DFT results

[optB88-vdW] TaB (Cmcm), Nb substituting for Ta, 1 in 14 (remark: doubtful: it includes the strain energy of another functional's geometry): substitution energy E_sub = 0.14 eV
[PET-OMat-S (machine-learned potential)] Ta5Mo4 (P-3m1), Nb substituting for Ta (site 3 of 3), 1 in 20: substitution energy E_sub = 0.08 eV
[r2SCAN+D3(BJ)] InNa5O4 (Pmmn), sulfur substitutional on oxygen (S_O) (site 1 of 2), 1 out of 16: substitution energy E_sub = 1.22 eV
[r2SCAN] AlPtCoTi (I-4m2), tantalum substitutional on titanium (Ta_Ti), 1 out of 8: substitution energy E_sub = 1.18 eV
[SCAN+rVV10] Ni4Y2GeSb3 (P-4m2), bismuth substitutional on antimony (Bi_Sb) (4-fold site), 1 out of 12 (remark: doubtful: it includes the strain energy of another functional's geometry): substitution energy E_sub = 1.08 eV
[r2SCAN] AuFr4Br3 (Cmmm), zinc substitutional on gold (Zn_Au), 1 out of 4: substitution energy E_sub = 1.83 eV
[HSE06] calcium scandium oxide (CaSc2O4) (Cmcm), sodium substitutional on calcium (Na_Ca), 1 out of 6 (remark: doubtful: it includes the strain energy of another functional's geometry): substitution energy E_sub = 5.58 eV
[MACE-MPA-0 (machine-learned potential)] 4H-stannic sulfide, boron substitutional on tin (B_Sn), 1 out of 8 (remark: doubtful: it includes the strain energy of another functional's geometry): substitution energy E_sub = 2.53 eV
[HSE06] D022 Pd3Ta (I4/mmm), titanium substitutional on tantalum (Ti_Ta), 1 out of 9: substitution energy E_sub = -0.60 eV
[PET-OMat-S (machine-learned potential)] InLiSi2O6 (C2/c), antimony substitutional on silicon (Sb_Si), 1 out of 8: substitution energy E_sub = 6.12 eV
[HSE06] In2MgSr8 (Immm), tin substitutional on indium (Sn_In), 1 out of 6 (remark: doubtful: it includes the strain energy of another functional's geometry): substitution energy E_sub = -0.55 eV
[r2SCAN] Zn3Cd2SSe4 (C2), magnesium substitutional on zinc (Mg_Zn) (next to 1 S and 3 Se), 1 out of 9: substitution energy E_sub = -1.25 eV
[PBEsol] ZrTi2TaN4 (P2/m), C substituting for N (next to 2 Ta, 3 Ti and 1 Zr), 1 in 16: substitution energy E_sub = 1.29 eV
[SevenNet-0 (machine-learned potential)] BNbO4 (F-43m), nitrogen substitutional on oxygen (N_O), 1 out of 16: substitution energy E_sub = 4.51 eV
[HSE06] Pd5Ir (P-6m2), zinc substitutional on palladium (Zn_Pd) (site 2 of 3), 1 out of 45 (remark: doubtful: it includes the strain energy of another functional's geometry): substitution energy E_sub = -2.06 eV
[r2SCAN] HfRhPtAl (I-4m2), Ga substituting for Al, 1 in 8: substitution energy E_sub = 0.42 eV
[SevenNet-0 (machine-learned potential)] CoRu2 (P-3m1), palladium substitutional on ruthenium (Pd_Ru), 1 out of 18: substitution energy E_sub = 0.29 eV
[HSE06] In4AlP3As2 (Cm), Ge substituting for As, 1 in 6 (remark: doubtful: it includes the strain energy of another functional's geometry): substitution energy E_sub = 2.01 eV
[PBEsol] Li2Cs3Br5 (Cm), iodine substitutional on bromine (I_Br) (3-fold site), 1 out of 15: substitution energy E_sub = 0.62 eV
[r2SCAN] TaLa2KO6 (R3), titanium substitutional on tantalum (Ti_Ta), 1 out of 4: substitution energy E_sub = 2.61 eV
[r2SCAN] Ga4As3Bi (C2), tellurium substitutional on arsenic (Te_As) (site 1 of 2), 1 out of 18 (remark: doubtful): substitution energy E_sub = 0.52 eV
[r2SCAN+rVV10] fluorite-type nickel disilicide, rhodium substitutional on nickel (Rh_Ni), 1 out of 8: substitution energy E_sub = -0.54 eV
[optPBE-vdW] PdLaSi (P6_3/mmc), aluminum substitutional on silicon (Al_Si), 1 out of 8: substitution energy E_sub = 0.49 eV
[MACE-MPA-0 (machine-learned potential)] Sn3Mg (I4/mmm), gallium substitutional on tin (Ga_Sn) (site 2 of 2), 1 out of 24: substitution energy E_sub = -0.03 eV